| crystal | system | functional | remark | result |
|---|---|---|---|---|
| free-standing β-Ga2O3 (001) slab (C2/m phase) with 5 cation layers | hkl relative to a 12.2 Å × 3.0 Å × 5.8 Å cell, unpassivated | r2SCAN on r2SCAN+rVV10 geometries | not checked against measurements | absolute value of the vacuum-level discontinuity across the film 1.32 eV |
| free-standing Hf0.5Zr0.5O2 slab (parent phase: antipolar orthorhombic Pbca, orientation: (211), cation layers: 5) | Miller indices referred to a 10.0 × 5.2 × 5.1 Å cell, alternating Hf and Zr planes, 4 O replaced by NH per 90 Å² cell on each surface | PBEsol on r2SCAN+rVV10 geometries | not checked against measurements; sensitive to the arrangement of H | absolute value of the vacuum-level discontinuity across the film 0.04 eV |
| free-standing (111) slab of cubic (Fm-3m) HfO2 with 5 cation layers | after replacement of 2 O with 2 NH per 44 Å² on each of the two surfaces | r2SCAN on r2SCAN+rVV10 geometries | not checked against measurements; the film left that phase as it relaxed, and what it became depends on the search; sensitive to the arrangement of H | absolute value of the vacuum-level discontinuity across the film 0.00 eV |
| a free-standing (001) film of 6 cation layers cut from α-PbO2-type (Pbcn) GeO2 | indexed on a 4.3 × 5.3 × 4.8 Å cell, 2×1 cell, with 2 HF taken up on each face per 46 Å² cell | r2SCAN+rVV10 | not checked against measurements; sensitive to the arrangement of H | absolute value of the vacuum-level discontinuity across the film 0.00 eV; ionization potential change ΔI compared with the bare slab (bulk valence band top to vacuum level, both faces averaged) -0.47 eV |
| a free-standing (100) film of 8 cation layers cut from tetragonal (P42/nmc) ZrO2 | indexed on a 3.6 × 3.6 × 5.2 Å cell, with 1 NH3 taken up on each face per 37 Å² cell | r2SCAN+rVV10 | not checked against measurements; it may have no barrier to the lower form; sensitive to the arrangement of H; only metastable | absolute value of the vacuum-level discontinuity across the film 0.01 eV |
| a free-standing (0001) film of 4 cation layers cut from hexagonal (P-3m1) La2O3 | indexed on a 3.9 × 3.9 × 6.1 Å cell, 2×2 cell, with 1 H2O taken up on each face per 53 Å² cell | LDA on r2SCAN+rVV10 geometries | not checked against measurements; it may have no barrier to the lower form; sensitive to the arrangement of H; only metastable | absolute value of the vacuum-level discontinuity across the film 0.00 eV |